Calculated properties

Within DFT-r2SCAN, a neutral missing S atom (VS) in Ba₂Zr₃S₈ (C2/m) is found to have a net magnetic moment of the vacancy supercell relative to the pristine supercell of 1.86 μ_B. Within DFT-r2SCAN, a neutral Te vacancy in Sb3AsTe3 (R-3m) is found to have a net magnetic moment of the vacancy supercell relative to the pristine supercell of 0.00 μ_B. A neutral missing Ge atom (VGe) in MnGe₂Se₄ (Cc) was studied in DFT-r2SCAN, where its net magnetic moment of the vacancy supercell relative to the pristine supercell equals 0.15 μ_B. Within DFT-r2SCAN, a neutral missing S atom (VS) in CuCd₂GaS₄ (I4̄) is found to have a net magnetic moment of the vacancy supercell relative to the pristine supercell of 0.00 μ_B. A neutral I vacancy in Ba2HgI6 (P21/c) was studied in r2SCAN+rVV10, where its net magnetic moment of the vacancy supercell relative to the pristine supercell equals 1 μ_B. Within DFT-r2SCAN, a neutral missing Si atom (VSi) in melilite-type distrontium magnesium disilicate is found to have a net magnetic moment of the vacancy supercell relative to the pristine supercell of 0.00 μ_B. Within r2SCAN+U, a neutral missing Cr atom (VCr) in CrGeO₄ (Cmmm) is found to have a net magnetic moment of the vacancy supercell relative to the pristine supercell of -6 μ_B. Within r2SCAN+U, a neutral missing O atom (VO) in ZnMnSnO₄ (P4₁22) is found to have a net magnetic moment of the vacancy supercell relative to the pristine supercell of 0.00 μ_B. Within DFT-r2SCAN, a neutral missing Sr atom (VSr) in Ba₈SrAg₆ (R3̄) is found to have a net magnetic moment of the vacancy supercell relative to the pristine supercell of -0.78 μ_B. A neutral O vacancy in Y2Sc4O9 (P-3c1) was studied in DFT-r2SCAN, where its net magnetic moment of the vacancy supercell relative to the pristine supercell equals 0.00 μ_B. Within DFT-HSE06, a neutral missing Se atom (VSe) in ordered Mg₀.₄Cd₀.₆Se (I4̄m2) is found to have a net magnetic moment of the vacancy supercell relative to the pristine supercell of 0.00 μ_B. Within DFT-r2SCAN, a neutral missing Al atom (VAl) in ordered Ga₀.₅Al₀.₅As₀.₅P₀.₅ (R3m) is found to have a net magnetic moment of the vacancy supercell relative to the pristine supercell of 2.81 μ_B. Within DFT-r2SCAN, a neutral missing O atom (VO) in ordered Mg₀.₇₅Zn₀.₂₅O (Cm) is found to have a net magnetic moment of the vacancy supercell relative to the pristine supercell of 0.00 μ_B. Within DFT-r2SCAN, a neutral missing O atom (VO) in Fe₇Si₄O₁₆ (P2₁/c) is found to have a net magnetic moment of the vacancy supercell relative to the pristine supercell of 0.16 μ_B. A neutral missing O atom (VO) in ilmenite-type zinc metatitanate (R3̄) was studied in DFT-r2SCAN, where its net magnetic moment of the vacancy supercell relative to the pristine supercell equals 0.00 μ_B. Within DFT-r2SCAN, a neutral missing N atom (VN) in Ti₅N₂ (C2/c) is found to have a net magnetic moment of the vacancy supercell relative to the pristine supercell of 0.00 μ_B. Within DFT-r2SCAN, a neutral missing Mo atom (VMo) in iseite (Mn₂Mo₃O₈) is found to have a net magnetic moment of the vacancy supercell relative to the pristine supercell of 2 μ_B. Within DFT-r2SCAN, a neutral missing C atom (Va_C) in Ti₂V₂C₃ (C2/m) is found to have a net magnetic moment of the vacancy supercell relative to the pristine supercell of 0.00 μ_B. A neutral missing O atom (VO) in manganostibite (Mn₇SbO₈(AsO₄)) was studied in r2SCAN+U, where its net magnetic moment of the vacancy supercell relative to the pristine supercell equals 0.00 μ_B. Within DFT-r2SCAN, a neutral missing Ca atom (VCa) in CaPdIn₄ (Cmcm) is found to have a net magnetic moment of the vacancy supercell relative to the pristine supercell of 0.00 μ_B. Within r2SCAN+U, a neutral missing O atom (VO) in Rb₂NpO₄ (I4/mmm) is found to have a net magnetic moment of the vacancy supercell relative to the pristine supercell of 0.00 μ_B. A neutral Te vacancy in InGaTe3 (Cc) was studied in r2SCAN+rVV10, where its net magnetic moment of the vacancy supercell relative to the pristine supercell equals 0.00 μ_B. Within DFT-r2SCAN, a neutral Sn vacancy in TiSnO4 (Cmmm) is found to have a net magnetic moment of the vacancy supercell relative to the pristine supercell of 0.00 μ_B. Within r2SCAN+U, a neutral Mn vacancy in Nd2NiMnO6 (P21/c) (remark: 4f moments left out) is found to have a net magnetic moment of the vacancy supercell relative to the pristine supercell of -7 μ_B. Within DFT-r2SCAN, a neutral Ca vacancy in Ca2Pd2Ga (Fdd2) is found to have a net magnetic moment of the vacancy supercell relative to the pristine supercell of 0.00 μ_B. Within r2SCAN+rVV10, a neutral missing In atom (VIn) in RbInTe₂ (I4/mcm) is found to have a net magnetic moment of the vacancy supercell relative to the pristine supercell of 1 μ_B. Within DFT-r2SCAN, a neutral missing O atom (VO) in rutile (titanium(IV) oxide) is found to have a net magnetic moment of the vacancy supercell relative to the pristine supercell of 1.28 μ_B. A neutral missing O atom (VO) in La₂CoPtO₆ (P2₁/c) was studied in r2SCAN+U, where its net magnetic moment of the vacancy supercell relative to the pristine supercell equals 0.00 μ_B. A neutral missing Fe atom (VFe) in Hf₃MnFe₈ (R3m) was studied in DFT-r2SCAN, where its net magnetic moment of the vacancy supercell relative to the pristine supercell equals -1.55 μ_B. A neutral missing Se atom (VSe) in CuSc₅Se₄ (I4/m) was studied in DFT-r2SCAN, where its net magnetic moment of the vacancy supercell relative to the pristine supercell equals 0.00 μ_B. A neutral O vacancy in Pb2PtO4 (Pbam) was studied in r2SCAN+rVV10, where its net magnetic moment of the vacancy supercell relative to the pristine supercell equals 0.00 μ_B. Within r2SCAN+rVV10, a neutral Te vacancy in InSnTe (R-3m) is found to have a net magnetic moment of the vacancy supercell relative to the pristine supercell of 0.00 μ_B.